Simulation summary

r2SCAN run on PuSn3 in Pm-3m, (111) face, PuSn3-terminated, with PuSn3 beneath finished: workfunction = 3.9 eV
r2SCAN+U run on CaFe2(P2O7)2 in P-1, (001) face, terminated by half a layer of CaFe, with O beneath, from the bulk band edges finished: EA = 4.2 eV
HSE06 run on HZO (HfZrO4) in P-1, (001) face, O-terminated, with O and Zr beneath, from the bulk band edges finished: IP = 8.3 eV
HSE06 run on HgZn3Se4 in Pmn21, (010) surface, ending in HgZnSe over Se, from the bulk band edges finished: IP = 6.1 eV
HSE06 run on ThP2O6F2 in P-3m1 finished: computed single-layer band gap = 7.41 eV
r2SCAN run on magnesium thiogallate (MgGa2S4) in C2/c, (010) face, MgS2-terminated, with Ga2S2 beneath finished: scalar surface stress ½ Tr f (positive if tensile) = -0.1 N/m
r2SCAN with HSE06 band edges run on tristrontium tungstate (Sr3WO6) in R-3, H_{i} finished: charge-state transition level (1+/0) referenced to the VBM = 3.63 eV, charge-state transition level (1+/0) under the CBM = 1.10 eV, charge-state transition level (0/1−) referenced to the VBM = 3.76 eV, charge-state transition level (0/1−) under the CBM = 0.98 eV
HSE06 run on tungstenite (tungsten disulfide) in P6_3/mmc, (N_{S} + Ta_{W}) complex finished: binding energy (p-type limit, EF = Ev, positive means attraction) = 0.25 eV, binding energy (EF = Ev + Eg/2, positive means attraction) = -0.54 eV, binding energy (n-type limit, EF = Ec, positive means attraction) = -0.58 eV, binding energy (neutral pair from neutral constituents, positive means attraction) = 0.25 eV